crystal  symmetry  system  theory  PM-state E_gap (DMFT) [eV]  DMFT mass enhancement 1/Z  γ_DMFT per f.u. [mJ/(mol K²)]  largest long-lived local moment along one axis in paramagnetic DMFT [Bohr magnetons]  largest equal-time local moment along one axis in DMFT [Bohr magnetons]
Mn4C3N  P-43m, no. 215  double counting: fixed, bands: pbesol, kelvin: 600  PBEsol+DMFT at 600 K with a fixed double counting, paramagnetic  0.0  3.50  164.2  1.37  2.28